Task: estimate the r2SCAN+rVV10 result for GaIrS3 [P21/m].
Answer: bulk elastic modulus 46 GPa

Task: estimate the r2SCAN result for RbPaN2 [No. 166].
Answer: hole eff. mass (ab plane) 0.73 m_0 and effective hole mass along the crystallographic c axis 2.1 m_0

Task: estimate the r2SCAN shifted to the HSE06 gap + spin-orbit coupling result for NaPb2IO6 [No. 14].
Answer: n(589 nm) nearly ⊥ bc 2.20, RI at 589 nm (3° from the c axis) 2.21 and refractive index at 589 nm for light polarized along b 2.24

Task: estimate the r2SCAN result for Ti6Co2Ni [Fmmm].
Answer: calculated Eg 0.0 eV